First-principles data

Within r2SCAN on r2SCAN+rVV10 geometries, a C atom (bonded to 3 H and Al; one of 2 alike) of intact adsorbed AlMe2Cl on α-cristobalite SiO2(101) surface with 2.4 OSi(CH3)3 and 2.4 OH groups per nm² (coverage 0.61 × 10¹⁴ cm⁻²) (remark: one of several forms of this termination) is found to have a Bader charge of C (ground state) of -0.74 e, a Bader charge of C (with the core hole, counting its charge) of -1.39 e, an adsorbate's gain of Bader electrons with the core hole (which overstates the charge transfer) of 0.09 and a range of the initial-state C 1s shifts over the like atoms (highest less lowest) of 0.18 eV. A C atom (in C2H6N; bonded to 3 H and N; one of 2 alike) of the adsorbed product of the step SiMe3* → SiMe2* + Me* (earlier: SiMe3(NMe2) dissociates at its bond to NMe2) on bare Mo(110) (coverage 0.89 per nm²) was studied in r2SCAN on r2SCAN+rVV10 geometries (remark: the product may have lower forms), where its Bader charge of C (ground state) equals 0.36 e, its Bader charge of C (with the core hole, counting its charge) equals -0.78 e and its adsorbate's gain of Bader electrons with the core hole (which overstates the charge transfer) equals 0.56. A C atom (in C6H15HfN2; bonded to H, N, C and Hf) of the adsorbed product of the step O-Hf(NEtMe)3* → O-Hf(NEtMe)(NMeCHMe)* + HNEtMe (earlier: Hf(NEtMe)4 binds at O-H and loses NEtMe as HNEtMe) on hydroxylated monoclinic HfO2(-111), with 2.3 terminal OH and 2.3 bridging OH per nm² (coverage 0.76 per nm²) was studied in r2SCAN on r2SCAN+rVV10 geometries (remark: the product may have lower forms), where its Bader charge of C (ground state) equals -0.14 e, its Bader charge of C (with the core hole, counting its charge) equals -0.86 e and its adsorbate's gain of Bader electrons with the core hole (which overstates the charge transfer) equals 0.23. A C atom (bonded to H, 2 C and Hf; one of 5 alike) of intact adsorbed HfCp2Me2 on clean Ru(0001) surface (coverage 0.99 × 10¹⁴ cm⁻²) was studied in r2SCAN on r2SCAN+rVV10 geometries (remark: at best metastable, as a reacted form is lower; a charge-transfer final state, so the main line may lie higher), where its Bader charge of C (with the core hole, counting its charge) equals -1.29 e and its adsorbate's gain of Bader electrons with the core hole (which overstates the charge transfer) equals 0.80. C at an interstitial site in α-Al2O3 (space group R-3c) (charge +2, atom: C with 3 O at 1.42 to 1.51 Å and 1 Al at 1.98 Å, part of the defect) was studied in DFT (r2SCAN) (remark: metastable, as the same atoms form a lower defect), where its Bader charge of C (ground state) equals 0.88 e. A C atom (in C5H2F6O2; bonded to 2 C and O) of reacted hexafluoroacetylacetone (enol) (inserted into a surface Si-Si bond) on OH- and H-passivated Si(100)-2×1 (one of each per dimer, OH lining one side of the row and H the other) (coverage 0.85 × 10¹⁴ cm⁻²) was studied in r2SCAN on r2SCAN+rVV10 geometries (remark: other products may be lower; less sure, as electrons probably drifted into a level that the hole pulls down), where its Bader charge of C (with the core hole, counting its charge) equals -0.56 e and its adsorbate's gain of Bader electrons with the core hole (which overstates the charge transfer) equals 0.24. Within r2SCAN on r2SCAN+rVV10 geometries, a C atom (in C9H10O2Ru; bonded to O and Ru, and to N of the surface) of reacted RuCpEt(CO)2 (inserted into a surface Si-N bond) on a-Si3N4 surface at coverages of 4.3 nm⁻² for NH2 and 4.3 nm⁻² for NH (coverage 0.86 × 10¹⁴ cm⁻²) (remark: one small patch, and a learned potential made the glass; the surface is metastable, as it has a lower form; other products may be lower) is found to have a Bader charge of C (ground state) of 1.10 e, a Bader charge of C (with the core hole, counting its charge) of 0.14 e and an adsorbate's gain of Bader electrons with the core hole (which overstates the charge transfer) of 0.83.